With r²SCAN+U+rVV10, we obtain for Cl12 Fe1 Rb4 Te1 [P4/mmm, tetragonal] an electrons per atom (filled shells, Te 5p) of 2.6, an electrons per atom (filled shells, Cl 3p) of 5.5 and a band centre from the Fermi level (filled shells, Cl 3p) of -1.95 eV.
Calculations on La9In2Al [P4/mmm] with r2SCAN yield an electrons per atom (filled shells, La 5d) of 2.3, a band centre from the Fermi level (filled shells, La 5d) of -1.05 eV, an electrons per atom (filled shells, La 4f) of 0.1, a band centre from the Fermi level (filled shells, La 4f) of -0.75 eV, an electrons per atom (filled shells, In 5s) of 1.2 and a band centre from the Fermi level (filled shells, In 5s) of -5.18 eV.
Calculations on Al4 Sn1 Y1 [F-43m, cubic] with r2SCAN yield an electrons per atom (filled shells, Y 4d) of 2.3, a band centre from the Fermi level (filled shells, Y 4d) of -1.99 eV, an electrons per atom (filled shells, Al 3p) of 2.1, a band centre from the Fermi level (filled shells, Al 3p) of -3.54 eV, an electrons per atom (filled shells, Sn 5s) of 1.5 and a band centre from the Fermi level (filled shells, Sn 5s) of -6.19 eV.
With r2SCAN, we obtain for As1 P3 Se2 Y6 [C2/m, monoclinic] an electrons per atom (filled shells, Y 4d) of 2.0, an electrons per atom (filled shells, As 4s) of 1.5, a band centre from the Fermi level (filled shells, As 4s) of -11.08 eV, an electrons per atom (filled shells, As 4p) of 4.0, a band centre from the Fermi level (filled shells, As 4p) of -2.92 eV and an electrons per atom (filled shells, P 3p) of 4.0.
Calculations on Cr1 La1 O6 Pd1 [P-31c, trigonal] with r2SCAN yield an electrons per atom (filled shells, La 5d) of 1.0, a band centre from the valence band top (filled shells, La 5d) of -3.67 eV, an electrons per atom (filled shells, La 4f) of 0.2, a band centre from the valence band top (filled shells, La 4f) of -2.50 eV, an electrons per atom (filled shells, Pd 4d) of 7.8 and a band centre from the valence band top (filled shells, Pd 4d) of -4.21 eV.
With r²SCAN+rVV10, we obtain for La1 Mn1 Sb3 [Pbcm, orthorhombic] an electrons per atom (filled shells, Sb 5s) of 1.7, a band centre from the Fermi level (filled shells, Sb 5s) of -9.42 eV, an electrons per atom (filled shells, Sb 5p) of 3.5 and a band centre from the Fermi level (filled shells, Sb 5p) of -2.87 eV.
With r²SCAN+rVV10, we obtain for CsScGeS3 [P21/m] an electrons per atom (filled shells, Cs 5p) of 6.0, a band centre from the valence band top (filled shells, Cs 5p) of -8.89 eV, an electrons per atom (filled shells, Sc 3d) of 1.6, an electrons per atom (filled shells, Ge 4s) of 1.6, a band centre from the valence band top (filled shells, Ge 4s) of -7.51 eV and an electrons per atom (filled shells, Ge 4p) of 2.2.
Calculations on Ga1 Li3 O6 Rh2 [C2/m, monoclinic] with r2SCAN yield an electrons per atom (filled shells, O 2p) of 5.0 and a band centre from the valence band top (filled shells, O 2p) of -4.22 eV.
With r2SCAN, we obtain for La4 N3 S1 [R-3m, rhombohedral] an electrons per atom (filled shells, S 3p) of 4.6 and a band centre from the Fermi level (filled shells, S 3p) of -4.04 eV.
Calculations on Ba9 C1 N10 Nb2 O1 [P-1, triclinic] with r2SCAN yield an electrons per atom (filled shells, Ba 5p) of 5.9, a band centre from the valence band top (filled shells, Ba 5p) of -12.16 eV, an electrons per atom (filled shells, Nb 4d) of 3.5, a band centre from the valence band top (filled shells, Nb 4d) of -2.15 eV, an electrons per atom (filled shells, C 2p) of 2.0 and a band centre from the valence band top (filled shells, C 2p) of -5.92 eV.
With r2SCAN, we obtain for Ge2 Ir1 Mg4 Rh1 [P-6m2, hexagonal] an electrons per atom (filled shells, Rh 4d) of 8.7, a band centre from the Fermi level (filled shells, Rh 4d) of -2.61 eV, an electrons per atom (filled shells, Ir 5d) of 8.4, a band centre from the Fermi level (filled shells, Ir 5d) of -2.85 eV, an electrons per atom (filled shells, Ge 4s) of 1.6 and a band centre from the Fermi level (filled shells, Ge 4s) of -9.16 eV.
Calculations on Ag2 Ba4 In1 [R-3m, rhombohedral] with r2SCAN yield an electrons per atom (filled shells, In 5p) of 3.3 and a band centre from the Fermi level (filled shells, In 5p) of -0.75 eV.